| compound | space group | system | method | result |
|---|---|---|---|---|
| Ga3BN2P2 | P3m1 | at 6 GPa | GGA-PBEsol | volume per atom 13.3 Å³/atom |
| K2NiF4-type Ca2SiO4 | I4/mmm | - | rMS-RPBEl | directionally averaged hole effective mass (harmonic mean) 1.182 m_e |
| Ta6V2Au | Immm, no. 71 | - | GGA-PBEsol | volume per atom 16.6 Å³/atom |
| CaNiSi2 | Cmmm | - | HISS | volume per atom 16.5 Å³/atom |
| AgNaIn2Te4 | I-42m, no. 121 | - | HSE06 | conduction-band effective mass 0.12 m_e |
| Sc4As3N | Pm-3m, no. 221 | - | PET-OMat-S (machine-learned potential) | polycrystalline shear modulus in the Voigt-Reuss-Hill approximation 59.26 GPa; Hill Young's modulus EH 145.7 GPa; c11 206.1 GPa; c12 31.40 GPa; c44 45.51 GPa; Voigt-Reuss-Hill Poisson ratio ν_VRH 0.229 |
| CuAuInAlTe4 | I-4, no. 82 | - | HISS | volume per atom 29.9 Å³/atom |
| LaH2Br | R-3m, no. 166 | - | rev-vdW-DF2 | calculated Eg 2.29 eV |